Calculated properties

Compound	Functional	Remark	Upper-limit estimate of log10(k$_{∞}$ / s⁻¹) at T = 200 °C	Upper-limit estimate of log10(k$_{∞}$ / s⁻¹) at T = 300 °C	Upper-limit estimate of log10(k$_{∞}$ / s⁻¹) at T = 400 °C
gas-phase reaction SnMe3Br → SnMe2Br + Me	a collision-limit estimate on ωB97M(2)//PBE0-D3(BJ)	not checked against measurements	-13.8	-8.1	-4.1